Task: estimate the PET-OMat-S (machine-learned potential) result for Ti7P3 (P63mc).
Answer: E_form -0.95 eV/atom

Task: estimate the r2SCAN result for MnVB6 (Cm).
Answer: E_form -0.34 eV/atom